DFT results

Crystal & Space group & Theory & Result \\
\hline
Ni$_9$Zn$_2$Ga & P4/mmm, #123 & r2SCAN & states at the Fermi level per eV per atom of its element (Ni 3d) 0.68; states at the Fermi level per eV per atom of its element (Zn 3d) 0.026; states at the Fermi level per eV per atom of its element (Ga 4s) 0.15; states at the Fermi level per eV per atom of its element (Ga 4p) 0.15 \\
TiNb$_3$In & C2/m, #12 & r2SCAN & states at the Fermi level per eV per atom of its element (Ti 3d) 0.84; states at the Fermi level per eV per atom of its element (Nb 4d) 0.86; states at the Fermi level per eV per atom of its element (In 5s) 0.032; states at the Fermi level per eV per atom of its element (In 5p) 0.22 \\
Nb$_3$Ni$_{20}$B$_6$ & Fm$\bar{3}$m, #225 & r2SCAN & states at the Fermi level per eV per atom of its element (Nb 4d) 0.74; states at the Fermi level per eV per atom of its element (Ni 3d) 0.69; states at the Fermi level per eV per atom of its element (B 2p) 0.28 \\
FeRh$_2$ & Cmmm, #65 & r2SCAN & states at the Fermi level per eV per atom of its element (Fe 3d) 0.55; states at the Fermi level per eV per atom of its element (Rh 4d) 0.95 \\
ZrTiNb & C2/m, #12 & r2SCAN & states at the Fermi level per eV per atom of its element (Zr 4d) 0.96; states at the Fermi level per eV per atom of its element (Ti 3d) 1.09; states at the Fermi level per eV per atom of its element (Nb 4d) 0.91 \\
CaZrFe4Si4 & P4/mmm & r2SCAN & states at the Fermi level per eV per atom of its element (Ca 3d) 0.43; states at the Fermi level per eV per atom of its element (Zr 4d) 0.51; states at the Fermi level per eV per atom of its element (Fe 3d) 0.55; states at the Fermi level per eV per atom of its element (Si 3p) 0.22 \\
RuIrGaSi & F$\bar{4}$3m, #216 & r2SCAN & states at the Fermi level per eV per atom of its element (Ru 4d) 0.21; states at the Fermi level per eV per atom of its element (Ir 5d) 0.13; states at the Fermi level per eV per atom of its element (Ga 4s) 0.047; states at the Fermi level per eV per atom of its element (Ga 4p) 0.031; states at the Fermi level per eV per atom of its element (Si 3p) 0.027 \\
Ti$_4$Ta$_2$Nb$_2$Mo & P$\bar{1}$, #2 & r2SCAN & states at the Fermi level per eV per atom of its element (Ti 3d) 1.27; states at the Fermi level per eV per atom of its element (Ta 5d) 0.89; states at the Fermi level per eV per atom of its element (Nb 4d) 1.14; states at the Fermi level per eV per atom of its element (Mo 4d) 0.45 \\
CrN & P6$_3$/mmc, #194 & r2SCAN & states at the Fermi level per eV per atom of its element (Cr 3d) 0.19; states at the Fermi level per eV per atom of its element (N 2p) 0.035 \\
Sr$_2$Rh$_2$As$_2$N & C2/m, #12 & r2SCAN & states at the Fermi level per eV per atom of its element (Sr 4d) 0.27; states at the Fermi level per eV per atom of its element (Rh 4d) 1.18; states at the Fermi level per eV per atom of its element (As 4s) 0.026; states at the Fermi level per eV per atom of its element (As 4p) 0.49; states at the Fermi level per eV per atom of its element (N 2p) 0.77 \\
Hf$_4$Rh$_5$Pt & C2/m, #12 & r2SCAN & states at the Fermi level per eV per atom of its element (Hf 5d) 0.28; states at the Fermi level per eV per atom of its element (Rh 4d) 0.26; states at the Fermi level per eV per atom of its element (Pt 5d) 0.14 \\
LiIrSn4 & I4/mcm & r2SCAN & states at the Fermi level per eV per atom of its element (Ir 5d) 0.37; states at the Fermi level per eV per atom of its element (Sn 5s) 0.076; states at the Fermi level per eV per atom of its element (Sn 5p) 0.12 \\
Rh$_2$Ir$_3$Cu & C2/c, #15 & r2SCAN & states at the Fermi level per eV per atom of its element (Rh 4d) 1.38; states at the Fermi level per eV per atom of its element (Ir 5d) 1.11; states at the Fermi level per eV per atom of its element (Cu 3d) 0.46 \\
LaIr$_2$SnAs & P4/nmm, #129 & r2SCAN & states at the Fermi level per eV per atom of its element (La 5d) 0.45; states at the Fermi level per eV per atom of its element (La 4f) 0.060; states at the Fermi level per eV per atom of its element (Ir 5d) 0.26; states at the Fermi level per eV per atom of its element (Sn 5s) 0.024; states at the Fermi level per eV per atom of its element (Sn 5p) 0.24; states at the Fermi level per eV per atom of its element (As 4s) 0.014 \\
Mn$_2$FeB$_2$ & Cmmm, #65 & r2SCAN & states at the Fermi level per eV per atom of its element (Mn 3d) 0.57; states at the Fermi level per eV per atom of its element (Fe 3d) 0.61; states at the Fermi level per eV per atom of its element (B 2p) 0.11 \\
Ca4Cr7Al51 & P-3m1 & r2SCAN & states at the Fermi level per eV per atom of its element (Ca 3d) 0.32; states at the Fermi level per eV per atom of its element (Cr 3d) 0.84; states at the Fermi level per eV per atom of its element (Al 3p) 0.19 \\
Sc$_2$RuInC & P4/mmm, #123 & r2SCAN & states at the Fermi level per eV per atom of its element (Sc 3d) 0.57; states at the Fermi level per eV per atom of its element (Ru 4d) 0.83; states at the Fermi level per eV per atom of its element (In 5s) 0.063; states at the Fermi level per eV per atom of its element (In 5p) 0.29; states at the Fermi level per eV per atom of its element (C 2p) 0.17 \\
Ba$_3$SrAm$_2$Ir$_2$O$_{12}$ & P$\bar{4}$, #81 & r2SCAN & states at the Fermi level per eV per atom of its element (Ba 5d) 0.032; states at the Fermi level per eV per atom of its element (Sr 4d) 0.025; states at the Fermi level per eV per atom of its element (Am 6d) 0.039; states at the Fermi level per eV per atom of its element (Am 5f) 0.79; states at the Fermi level per eV per atom of its element (Ir 5d) 1.03; states at the Fermi level per eV per atom of its element (O 2p) 0.14 \\
MgCuIn4 & I4/mcm & r2SCAN & states at the Fermi level per eV per atom of its element (Cu 3d) 0.065; states at the Fermi level per eV per atom of its element (In 5s) 0.099; states at the Fermi level per eV per atom of its element (In 5p) 0.31 \\
FeCuZn4 & C2/m & r2SCAN & states at the Fermi level per eV per atom of its element (Fe 3d) 0.74; states at the Fermi level per eV per atom of its element (Cu 3d) 0.057; states at the Fermi level per eV per atom of its element (Zn 3d) 0.008 \\
ZrPdGe & P2$_1$/m, #11 & r2SCAN & states at the Fermi level per eV per atom of its element (Zr 4d) 0.48; states at the Fermi level per eV per atom of its element (Pd 4d) 0.14; states at the Fermi level per eV per atom of its element (Ge 4s) 0.007; states at the Fermi level per eV per atom of its element (Ge 4p) 0.11 \\
ScRhZn$_2$ & I4/mmm, #139 & r2SCAN & states at the Fermi level per eV per atom of its element (Sc 3d) 0.36; states at the Fermi level per eV per atom of its element (Rh 4d) 0.29; states at the Fermi level per eV per atom of its element (Zn 3d) 0.005 \\
Mg$_2$Pd$_2$Bi & P4/mbm, #127 & r2SCAN & states at the Fermi level per eV per atom of its element (Pd 4d) 0.18; states at the Fermi level per eV per atom of its element (Bi 6s) 0.057; states at the Fermi level per eV per atom of its element (Bi 6p) 0.64 \\
SrZn6 & Pnma & r2SCAN & states at the Fermi level per eV per atom of its element (Sr 4d) 0.54; states at the Fermi level per eV per atom of its element (Zn 3d) 0.007 \\